Calculated properties

otherwise bare Si(001)-2×1 surface with rebonded SB-type steps, reaction SiH2Cl* → SiH2* + Cl* (decomposition of an adsorbed fragment; the group's Cl moves to a surface Si atom that is three or more bonds from its site, and its Si atom bonds to a surface Si atom that is bonded to its site) at two neighbouring rebonded atoms at a step's foot (Si-SiH2Cl and Si-Cl), slab model with a 4.73 nm² lateral cell
functional: r2SCAN+rVV10
remark: a bare dimer is flat rather than buckled in some state; the steps were kept buckled, though a level form with spins is lower in some methods
change in zero-point energy on reaction: 0.00 eV